First-principles data

LDA gives ZrYF₆ (space group Fm-3m, #225) a density of electronic states g(E) within roughly 0.2 eV on either side of the Fermi level of 0.706 states/eV per atom.
PBEsol gives Al₅P₂As₂Sb (space group R3m, #160) (under an applied pressure of 1.5 GPa) a cell volume per atom of 22.5 Å³ per atom.